Within DFT-r2SCAN, NiRhAuSn in F$\bar{4}$3m is found to have an unscreened free-electron (Drude) plasma energy of 5.77 eV, a lowest plasmon energy ħω_pl of 12.85 eV, an absorptance averaged over the solar spectrum in the opaque limit of 41 %, a visible light transmittance of a 10 nm film of 32 % and an interband ε$_2$ averaged over 800–2500 nm of 21. Within DFT-r2SCAN, LaPtAl$_2$Si in I4mm is found to have an unscreened free-electron (Drude) plasma energy of 3.91 eV, a minimum Drude plasma frequency over polarization directions of 3.83 eV, a lowest plasmon energy ħω_pl of 14.69 eV, an absorptance averaged over the solar spectrum in the opaque limit of 44 %, a visible light transmittance of a 10 nm film of 21 % and a hyperbolic bandwidth of 0.00 eV. Within DFT-r2SCAN, Ir$_3$Te$_4$S$_2$ in C2/m is found to have an unscreened free-electron (Drude) plasma energy of 1.58 eV, a minimum Drude plasma frequency over polarization directions of 0.85 eV, a lowest plasmon energy ħω_pl of 0.48 eV, an interband absorption onset energy of 0.61 eV, a photon-energy span of the clear window above the plasmon of 0.13 eV and an absorptance averaged over the solar spectrum in the opaque limit of 54 %. CoNiPd6 in P4/mmm was studied in DFT-r2SCAN, where its unscreened free-electron (Drude) plasma energy equals 5.95 eV, its minimum Drude plasma frequency over polarization directions equals 5.84 eV, its lowest plasmon energy ħω_pl equals 7.72 eV, its quasi-static Q$_{LSPR}$ (−ε$_1$/ε$_2$) at 633 nm equals 0.77, its absorptance averaged over the solar spectrum in the opaque limit equals 27 % and its visible light transmittance of a 10 nm film equals 22 %. Sc$_6$Ge$_2$SbSe$_3$ in C2/m was studied in DFT-r2SCAN, where its unscreened free-electron (Drude) plasma energy equals 3.11 eV, its minimum Drude plasma frequency over polarization directions equals 2.94 eV, its lowest plasmon energy ħω_pl equals 17.13 eV, its interband absorption onset energy equals 0.54 eV, its absorptance averaged over the solar spectrum in the opaque limit equals 58 % and its visible light transmittance of a 10 nm film equals 36 %. SrIrPdGe$_2$ in P4/nmm was studied in DFT-r2SCAN, where its unscreened free-electron (Drude) plasma energy equals 4.27 eV, its minimum Drude plasma frequency over polarization directions equals 2.98 eV, its lowest plasmon energy ħω_pl equals 14.84 eV, its quasi-static Q$_{LSPR}$ (−ε$_1$/ε$_2$) at 633 nm equals 1.0, its absorptance averaged over the solar spectrum in the opaque limit equals 35 % and its visible light transmittance of a 10 nm film equals 41 %. Within DFT-r2SCAN, BaYPd$_2$Al$_4$ in Amm2 is found to have an unscreened free-electron (Drude) plasma energy of 3.64 eV, a minimum Drude plasma frequency over polarization directions of 3.11 eV, a lowest plasmon energy ħω_pl of 12.30 eV, an absorptance averaged over the solar spectrum in the opaque limit of 43 %, a visible light transmittance of a 10 nm film of 29 % and a hyperbolic bandwidth of 0.00 eV. Within DFT-r2SCAN, Sc3HfCu2 in P4mm is found to have an unscreened free-electron (Drude) plasma energy of 3.14 eV, a minimum Drude plasma frequency over polarization directions of 2.44 eV, a lowest plasmon energy ħω_pl of 13.53 eV, a quasi-static Q$_{LSPR}$ (−ε$_1$/ε$_2$) at 633 nm of 0.18, an absorptance averaged over the solar spectrum in the opaque limit of 42 % and a visible light transmittance of a 10 nm film of 30 %. Within DFT-r2SCAN, BaPd$_2$Zn in Pmmn is found to have an unscreened free-electron (Drude) plasma energy of 4.00 eV, a minimum Drude plasma frequency over polarization directions of 2.13 eV, a lowest plasmon energy ħω_pl of 6.48 eV, a quasi-static Q$_{LSPR}$ (−ε$_1$/ε$_2$) at 633 nm of 0.34, an absorptance averaged over the solar spectrum in the opaque limit of 45 % and a visible light transmittance of a 10 nm film of 41 %. Ba$_2$Ni$_2$Ga in R$\bar{3}$m was studied in r2SCAN+rVV10, where its unscreened free-electron (Drude) plasma energy equals 3.55 eV, its minimum Drude plasma frequency over polarization directions equals 1.87 eV, its lowest plasmon energy ħω_pl equals 9.06 eV, its absorptance averaged over the solar spectrum in the opaque limit equals 48 %, its visible light transmittance of a 10 nm film equals 38 % and its hyperbolic bandwidth equals 0.00 eV. Within DFT-r2SCAN, FeNi$_4$ in I4/m is found to have an unscreened free-electron (Drude) plasma energy of 6.30 eV, a lowest plasmon energy ħω_pl of 11.65 eV, a quasi-static Q$_{LSPR}$ (−ε$_1$/ε$_2$) at 633 nm of 0.38, an absorptance averaged over the solar spectrum in the opaque limit of 30 %, a visible light transmittance of a 10 nm film of 17 % and a hyperbolic bandwidth of 0.00 eV. ordered Mg$_{0.5}$Zn$_{1.5}$Ir in Cmmm was studied in DFT-r2SCAN, where its unscreened free-electron (Drude) plasma energy equals 5.24 eV, its minimum Drude plasma frequency over polarization directions equals 4.57 eV, its lowest plasmon energy ħω_pl equals 17.71 eV, its quasi-static Q$_{LSPR}$ (−ε$_1$/ε$_2$) at 633 nm equals 0.06, its absorptance averaged over the solar spectrum in the opaque limit equals 44 % and its visible light transmittance of a 10 nm film equals 27 %.